Computed values

r²SCAN+rVV10 gives the (001) face of SnMoO₂ in #12 (terminated by a half-occupied layer of Sn over O) a mean of the two principal surface stresses (tension positive) of 6.6 N/m.
DFT-r2SCAN gives the (001) face of La₆N₃SeS₂ in #12 (terminated by a half-occupied layer of N over La and S) a vacuum work function of 2.76 eV.
DFT-HSE06 gives the point defect Er(Ta) in B-tantalum pentoxide (remark: further charges may be stable; 4f levels left out) a trap level Et − Ev (0/-) of 1.10 eV, a trap depth Ec − Et (0/-) of 3.60 eV, a trap level Et − Ev (-/2-) of 1.13 eV and a trap depth Ec − Et (-/2-) of 3.57 eV.
r²SCAN+U predicts that the (100) face of SrFe₃(P₂O₇)₂ in #14 (terminated by O (out of PO) over a half-occupied layer of Sr, P (out of PO) and O, from the bulk band edges) has an ionization energy of 5.65 eV.
r²SCAN with HSE06 band edges gives the point defect Fe(Cu) in KBi₂CuS₄ in #36 (remark: further charges may be stable) an unpaired-spin count for q = +2 of 5, an unpaired-spin count for q = +1 of 4 and an unpaired-spin count for q = 0 of 3.
r²SCAN with HSE06 band edges gives the point defect Mg(Cu) in MgCuAs in #129 (growth conditions giving the lowest defect formation energy) (remark: further charges may be stable) a defect formation energy at the valence band maximum (q = +1) of 1.11 eV and a defect formation energy at the valence band maximum (q = 0) of 1.33 eV.
r²SCAN+rVV10 with HSE06 band edges predicts that the point defect Cr(Mg) in Cu₂MgGeTe₄ in #121 (growth conditions giving the lowest defect formation energy) (remark: further charges may be stable) has a ΔHf (EF = E_VBM + Eg/2) of 0.90 eV.
r²SCAN+rVV10 with HSE06 band edges predicts that the point defect Fe(Zn) in Hg₂ZnTe₃ in #9 (growth conditions giving the lowest defect formation energy) has a ΔHf (EF = E_VBM + Eg/2) of 0.35 eV.
DFT-r2SCAN predicts that the (210) face of Mg₂Au in #62 (terminated by MgAu over Mg) has a Δz of surface Mg (positive away from the slab center) of -0.10 Å and a Δz of surface Au (positive away from the slab center) of 0.08 Å.
r²SCAN+U gives a randomly mixed alloy of VRhO₃ in #167 a mean magnitude of ms(V) inside atomic spheres of 1.47 μB.
HSE06 on a learned potential's paths predicts that interstitial selenium diffusion in cubic cadmium selenide in #216 (path: the easiest) has a migration energy ΔEm of 0.24 eV.
DFT-HSE06 predicts that the point defect Hᵢ in KY₃F₁₀ in #225 has a trap level Et − Ev (+/-) of 6.01 eV and a trap depth Ec − Et (+/-) of 3.15 eV.
DFT-r2SCAN gives the (001) surface of Mn2CoAl2B2 in Cmmm (ending in half a plane of Mn2Co over Al2B2) a surface energy of 2.54 J/m2.
DFT-r2SCAN predicts that the (101̄0) face of NdCuIn in #189 (terminated by a half-occupied layer of NdCuIn over In) has a vacuum work function of 3.76 eV.
r²SCAN with HSE06 band edges gives the point defect v(Se) in ordered AgGaSe₀.₅S₁.₅ in #5 an unpaired-spin count for q = +2 of 0.00, an unpaired-spin count for q = 0 of 0.00, an unpaired-spin count for q = -1 of 1 and an unpaired-spin count for q = -2 of 0.00.
DFT-r2SCAN predicts that the (101) surface of RhAsO4 in I41md (ending in As over O, from the bulk band edges) has a conduction band minimum below the vacuum level of 4.93 eV.